DFT results

With DFT-r2SCAN, we obtain for Na3HgF6 in R3 (at 4 GPa) a lowest optical phonon frequency at Γ (imaginary shown as negative) of 52.42 1/cm. With DFT-HSE06, we obtain for Ba1 Pt2 Sc1 Zn1 in I-4m2 a lowest optical phonon frequency at Γ (imaginary shown as negative) of 82.71 1/cm. Calculations on Co2 Fe1 N1 Pd1 in P4/mmm (+3.38% shear, axes [110] and [001]) with MACE-MPA-0 (machine-learned potential) yield a lowest optical phonon frequency at Γ (imaginary shown as negative) of 83.15 1/cm. Calculations on Ag1 Br2 Cl4 Fr2 Sc1 in I4/mmm with DFT-PBEsol yield a lowest optical phonon frequency at Γ (imaginary shown as negative) of 27.37 1/cm, an ε∞ (isotropic average) of 3.884, a polarization-averaged long-wavelength refractive index of 1.971 and a birefringence (ne − no) of 0.080. Calculations on Al4 Pt1 Rh3 in Pmmm with DFT-HSE06 yield a lowest optical phonon frequency at Γ (imaginary shown as negative) of 96.92 1/cm. With DFT-HSE06, we obtain for strontium aluminosilicate in P-3 (at the lattice parameters of BaAl2Si2O8) a lowest optical phonon frequency at Γ (imaginary shown as negative) of 69.90 1/cm. With DFT-r2SCAN, we obtain for Ti2GeC in R3m a lowest optical phonon frequency at Γ (imaginary shown as negative) of 119.7 1/cm. With DFT-r2SCAN, we obtain for Ag3 Cu1 Se6 Si2 in P1 a lowest optical phonon frequency at Γ (imaginary shown as negative) of 26.19 1/cm. With DFT-PBEsol, we obtain for LaYS2 in R3m a lowest optical phonon frequency at Γ (imaginary shown as negative) of 118.9 1/cm, a ρph(300 K) in the ab plane of 18.84 uOhm cm, a c-axis ρe-ph at 300 K of 42.40 uOhm cm, an EPC constant λ of 0.143 and a conduction-electron mean free path at 300 K of 16.24 nm. With EAM (force field), we obtain for Al3 Pd4 in Immm (remark: doubtful: it relaxed to a cell whose proportions differ from the given one's by over 8%) a lowest optical phonon frequency at Γ (imaginary shown as negative) of 45.97 1/cm. With PET-OMat-S (machine-learned potential), we obtain for Sc2TiGeN in P4/mmm a lowest optical phonon frequency at Γ (imaginary shown as negative) of 99.73 1/cm. With DFT-HSE06, we obtain for Pd3Al2 in I4/mmm a lowest optical phonon frequency at Γ (imaginary shown as negative) of 93.66 1/cm.